First-principles data

## the reaction Ru(cymene)(chd)* → Ru(cyclo[C(CH(CH3)2)CHCHC(CH2)CHCH])(chd)* + H* on Ru(0001) precovered with 7.5 O per nm², 1.59 nm² cell, chd: 1,3-cyclohexadiene, cymene: p-cymene
harmonic transition-state theory on r2SCAN+rVV10//rev-vdW-DF2 results
remark: the same calculation in rev-vdW-DF2 missed its lab check on clean surfaces' barriers; any barrier to entering the layer is left out; may be too fast, as any rise to the separated fragments isn't counted
log10 of the reactive uptake coefficient at 300 °C, excluding site blocking by the layer: 0.0

## interstitial fluorine in amorphous In₂O₃, charge -1, as a fluoride ion, with F bonded to In at 2.29 Å, In at 2.29 Å, In at 2.56 Å
DFT-r2SCAN results
remark: a learned potential made the glass
maximum harmonic wavenumber ν̃_max of the defect atoms, host held fixed: 328 cm-1
AIM charge q(F) of that atom: -0.82 e

## amorphous indium-zinc oxide (1:2 In:Zn), O atom (bonded to 2 In and 2 Zn; 3.80 Å from the defect) at interstitial H (charge +1; as a hydroxyl; nearest metals Zn at 2.5 Å, In at 2.6 Å, Zn at 2.6 Å, Zn at 2.6 Å and In at 3.0 Å)
LAK on r2SCAN geometries results
remark: such values missed their lab check; a learned potential made the glass; includes a lasting rearrangement of the glass
¹⁷O C_Q: -2.11 MHz

## Pb2ZrTiO6 [R3m], Pd on Pb's site, on the 3a site with 9 O neighbours at a mean 2.77 Å, with the pure elements as reservoirs
DFT-HSE06 results
remark: a lower state may be missing; a hybrid suits this metal reservoir poorly; not checked against measurements
midgap formation energy: 1.75 eV
energetically most favorable charge state, Fermi level halfway between VBM and CBM: 0.00 e
formation energy E_f of the defect with charge +2 for a Fermi level at the top of the valence band: 0.64 eV
formation energy E_f of the defect with charge +1 for a Fermi level at the top of the valence band: 1.17 eV
formation energy E_f of the defect with charge 0 for a Fermi level at the top of the valence band: 1.75 eV
formation energy E_f of the defect with charge -1 for a Fermi level at the top of the valence band: 4.14 eV

## WC [P-6m2], Ar migration by the interstitial mechanism, at rest Ar takes a site of C and pushes that atom out, in the fastest direction, nearly isotropic
r2SCAN+rVV10 + harmonic transition-state theory on rescaled r2SCAN geometries and vibrations results
remark: not checked against measurements; the small cell strains the interstitial, raising its energy; the small cell strains the saddle, raising its energy; most of the impurity would be trapped at vacancies, so a measured diffusivity would be lower
base-10 logarithm of the diffusivity D (m²/s) at 100 °C: -47.0
base-10 logarithm of the diffusivity D (m²/s) at 400 °C: -29.1
base-10 logarithm of the diffusivity D (m²/s) at 800 °C: -20.8
diffusion Ea (local Arrhenius slope, 400 °C): 2.97 eV
log10 of the diffusion pre-exponential factor D0 (m²/s) at 400 °C: -6.9

## the aqueous cleavage of the Ti-O bond of Ti(OH)3-OTi(OH)3 (a cluster model of TiO2) by OH⁻, 2 further explicit waters, etchant at 1 mol/L, hydrolysis
PBE0-D3(BJ)/SMD//B3LYP-D4 results
remark: this method missed its lab check; includes the metal's uptake of water; the metal may hold too few waters; forms with a further bridge, which can be much lower, were left out
ΔG of the reactant complex vs. separated reactants (25 °C): -55.2 kJ mol⁻¹
ΔG(separated reactants → TS) at 25 °C for Ti–O rupture: -11.3 kJ mol⁻¹
G_rel of the product complex (25 °C, reference: infinitely separated reactants): -29.6 kJ mol⁻¹

## HfZrO₄ [Pc], Hf-site Rh, polar orthorhombic phase, Hf and Zr in alternate (001) planes, charge +1, spin 1, about C1 symmetry, nucleus: O with 1 Rh at 1.96 Å and 2 Zr at 2.06 to 2.21 Å, 1.96 Å from the atom with the most spin
r2SCAN on HSE06 geometries results
eQV_zz/h at the ¹⁷O nucleus: -7.10 MHz
Voronoi spin population of the atom: 0.047 electrons

## amorphous Y2Si2O7, reaction Y-O + NH3 → Y-NH2 + H-O of one molecule with one Y-O bond, at one 2.39 Å bond picked for a low transition state, with the attacked Y bonded to 8 O, and the leaving O to 1 Si and 2 Y at angles of 92° and 112° to the bond
r2SCAN+rVV10 results
remark: this method missed its lab check on reaction energies; a learned potential made the glass; other bonds change too; the search is unsure in glasses with a metal
Gibbs free energy of reaction at 25 °C with each gas at 1 bar: 0.61 eV
Gibbs free energy of reaction at 400 °C with each gas at 1 bar: 1.25 eV
Gibbs free energy of reaction at 900 °C with each gas at 1 bar: 2.06 eV

## gas-phase reaction SiCl₃I + HI → SiCl₂I₂ + HCl
PW6B95-D3(BJ)//ωB97X-D3(BJ) results
remark: the same calculation in ωB97M-V missed its lab check on activation energies
singlet TS enthalpy relative to isolated reactants (T = 298 K): 164.1 kJ mol⁻¹

## Si₂₈B₆P₄O₇₅ model of BPSG with three B and two P for every 14 Si, reaction Si-O + CH3OH → Si-OCH3 + H-O of one molecule with one Si-O bond, at one 1.63 Å bond picked for a low transition state, with the attacked Si bonded to 4 O, and the leaving O to 1 P and 1 Si at an angle of 151° to the bond
r2SCAN+rVV10 results
remark: the glass is a bond-switching model; rough, as the saddle's unstable mode wasn't resolved
zero-point energy (ZPE) contribution to the transition state energy, referenced to the isolated molecule and the empty glass: 0.04 eV

## monoclinic (P21/c) HfO2 with Sc on 9.38% of the cation sites and V on 9.38% of the cation sites, stress-free, one quasi-random Hf26Sc3V3O64 cell
DFT-r2SCAN results
remark: not checked against measurements
min(apc, bpc, cpc): 5.085 Å
intermediate pseudo-cubic cell parameter: 5.120 Å
longest cell edge in the pseudocubic setting: 5.323 Å

## the aqueous cleavage of the Ge-O bond of Ge(OH)3-OGe(OH)3 (a cluster model of GeO2) by water, 4 further explicit waters, in pure water, associative path
ωB97M-V/SMD//B3LYP-D4 results
remark: this method missed its lab check; in ωB97M-V/SMD it lies below a neighboring minimum, so is no barrier from that side
ΔG of TS1 for Ge-O bond formation at 25 °C with respect to the separate reactants: 20.6 kJ mol⁻¹
Gibbs free energy change from the isolated reactants to the second transition state (hydrogen transfer) at 25 °C: 40.2 kJ mol⁻¹
Gibbs free energy change at 25 °C from the isolated reactants to the third transition state (transfer of hydrogen): 40.7 kJ mol⁻¹
Gibbs free energy change at 25 °C on going from the separated reactants to transition state 4 (breaking of the Ge-O bond): 25.8 kJ mol⁻¹

## hydroxylated α-Al2O3(0001), with 15.3 bridging OH per nm², Al atom (in C3H8AlO2; bonded to 2 O, and to 3 O of the surface) of the adsorbed product of the step O-AlMe(OiPr)* + H2O → O-Al(OH)(OiPr)* + CH4 (earlier: AlMe2(OiPr) monomer binds at O-H and loses Me as CH4), coverage 0.73 per nm²
r2SCAN ΔSCF on r2SCAN+rVV10 geometries results
remark: its lab check passed, but had no case like this; the product may have lower forms
ΔEB(Al 2p3/2) relative to the substrate line: 0.33 eV
Al 2p3/2 XPS shift due to initial-state effects, measured from the substrate's own peak: -0.09 eV

## Q³ α-cristobalite SiO₂(101) surface (4.9 SiOH nm⁻²), band of the antisymmetric C-H stretch of CH3 bonded to N (the lower in wavenumber of 2 such; 6 modes per cell) at the reacting site after the step O-Mo(NMe2)3* → O-MoH(NMe2)2* + MeN=CH2 (earlier: Mo(NMe2)4 binds at O-H and loses NMe2 as HNMe2), 1.6 nm² cell
DFT-PBEsol results
remark: not checked against measurements; the product may have lower forms; rough, from few k-points
absolute IR intensity A per cell (E ∥ surface, both directions summed): 390 km/mol

## w-AlN, Hf–Ge complex (Hf(Al)–Ge(Al)), charge 0
DFT-r2SCAN results
remark: such values missed their lab check
N 1s initial-state CLS (binding-energy scale, perfect-crystal reference) of one atom at a distance of 2.0 Å from the defect centre: -1.20 eV
N 1s initial-state CLS (binding-energy scale, perfect-crystal reference) of one atom at a distance of 2.2 Å from the defect centre: 0.23 eV
N 1s initial-state CLS (binding-energy scale, perfect-crystal reference) of one atom at a distance of 2.5 Å from the defect centre: 0.32 eV
N 1s initial-state CLS (binding-energy scale, perfect-crystal reference) of one atom at a distance of 2.6 Å from the defect centre: 0.32 eV
ΔEB(N 1s) relative to the perfect crystal (initial state, mean of 2 atoms 3.0 Å from the defect centre): 0.59 eV
N 1s initial-state CLS (binding-energy scale, perfect-crystal reference) of one atom at a distance of 3.4 Å from the defect centre: -0.09 eV

## I/Al(100) with 3.1 I atoms nm⁻² adsorbed on the originally clean surface, 1.27 nm² cell
RPBE//r2SCAN+rVV10 results
remark: a rebuilt layer, which a real surface needn't reach; r2SCAN+rVV10 missed its lab check on level shifts
surface work function: 4.71 eV
work function shift with respect to the unmodified surface: 0.47 eV

## monoclinic HfO₂(-111) hydroxylated to 2.3 bridged and 2.3 terminal OH groups/nm², Hf atom (bonded to 10 C and 2 Cl, and to O of the surface) of intact adsorbed HfCp2Cl2, coverage 0.76 per nm²
r2SCAN+rVV10 results
shortest Hf-C bond distance: 2.50 Å
longest Hf-C bond distance: 2.55 Å
shortest Hf-Cl bond distance: 2.58 Å
longest Hf-Cl bond distance: 2.76 Å
Hf(adsorbate)-O(surface) bond distance: 2.11 Å
height along the surface normal, measured from the adsorbate-free slab's topmost heavy atom: 2.1 Å

## gaseous SiF3(NHtBu), name: (tert-butylamino)trifluorosilane
binary-encounter-Bethe (BEB) theory on G0W0 levels//ωB97X-D3(BJ) results
remark: this method missed its lab check
total electron ionization (EI) cross-section maximum: 18.6 Å²

## amorphous indium-zinc oxide (1:5 In:Zn), Zn atom (neighbours O at 1.95, 2.02 and 2.05 Å; H at 1.62 Å; nearest metal Zn at 3.09 Å; 1.62 Å from the defect) at two interstitial H from a split H2 (charge 0; as one H on metal and a hydroxyl; the metals nearest to either H are Zn at 1.6 Å, Zn at 2.4 Å, Zn at 2.5 Å, In at 2.6 Å and In at 2.7 Å)
DFT-r2SCAN results
remark: such values missed their lab check; a learned potential made the glass; includes a lasting rearrangement of the glass
C_Q(⁶⁷Zn): -23.5 MHz
quadrupole asymmetry parameter η: 0.85

## amorphous In-Ga-Zn oxide (In:Ga:Zn = 5:1:6), O atom (bonded to 1 In and 3 Zn; 3.35 Å from the defect) at an O vacancy with one H 2.1 Å away (charge -1; as H on metal; the missing O was bonded to 2 In and 2 Zn; the metals nearest to the vacant site are In at 1.4 Å, Zn at 2.2 Å, Zn at 2.6 Å, Zn at 2.7 Å and In at 2.7 Å)
HSE06 on r2SCAN geometries results
remark: such values missed their lab check; a learned potential made the glass; the structure isn't a minimum in HSE06; it may ionize in a larger cell; metals trap two of the electrons, and in HSE06 such forms are almost never as stable as charge +1
¹⁷O C_Q: 1.51 MHz

## the aqueous cleavage of the Zr-O bond of ZrF3-OZr(OH)3 (a cluster model of ZrO2) by H2O2 (keeping its O-O bond), 3 further explicit waters, etchant at 1 mol/L, a path on which the metal first binds the new group
LC-ωPBE-D3(BJ)/SMD//B3LYP-D4 results
remark: this method missed its lab check; includes the metal's uptake of water; the metal may hold too few waters; forms with a further bridge, which can be much lower, were left out
Gibbs free energy change at 25 °C on going from the separated reactants to transition state 4 (breaking of the Zr-O bond): -60.3 kJ mol⁻¹

## Si(100)-(2×1) with Cl-saturated dimers (1 Cl on each dimer Si), one impact of a neutral 25 eV Xe atom, incident along the normal, aimed at a point 0.1 Å from the highest Si atom, on a line that passes 0.75 Å from Cl 1.9 Å above the top and 0.10 Å from Si at the top, slab at 0 K, depths below the host's highest atom, negative above it
r2SCAN molecular dynamics results
remark: one trajectory, not a mean
slab kinetic energy at 621.2 fs: 5.31 eV

## tetragonal BaTiO3 [P4mm], Ca on Ti's site
DFT-r2SCAN results
remark: the perfect host is probably unstable at 0 K
nearest-neighbour Ca–O distance, charge state 0: 2.19 Å
off-center distance of the Ca dopant, charge state 0: 0.19 Å
nearest-neighbour Ca–O distance, charge state -1: 2.18 Å
off-center distance of the Ca dopant, charge state -1: 0.09 Å
nearest-neighbour Ca–O distance, charge state -2: 2.19 Å
off-center distance of the Ca dopant, charge state -2: 0.09 Å

## gallium vacancy near the interface of Si₃N₄ with the two polar faces of Al₀.₂₅Ga₀.₇₅N, 3.2 Å into the Al0.25Ga0.75N from interface 1, the metal face, (0001), of Al0.25Ga0.75N against Si3N4
DFT-HSE06 results
remark: one site in one model; a metastable level; a broken-symmetry spin state; this method missed its lab check
Fermi level position above the Al₀.₂₅Ga₀.₇₅N VBM where the stable charge state changes between +1 and 0: 0.92 eV